HISS gives O-deficient site (V_O) with added S close to the a-HfO2/a-In2O3 interface (6.5 Å into the amorphous In2O3 from interface 1) (remark: one site in one model; the same calculation in HSE06 missed its lab check) a +2/0 CTL referenced to the VBM of amorphous In2O3 of 1.96 eV.